[r2SCAN+rVV10] Ag₂SiTe₂Se in Imm2: bulk modulus B = 50 GPa
[r2SCAN+U] Mg2MnF6 in P-31m: bulk modulus B = 95 GPa